Calculated properties

- Mg₃GeS₄ (space group I4̄2m, tetragonal): r2SCAN meta-GGA cell volume per atom 24.0 Å^3/atom
- HfTi₅N₆ (space group P4/mmm, tetragonal): vdW-DF-cx cell volume per atom 9.8 Å^3/atom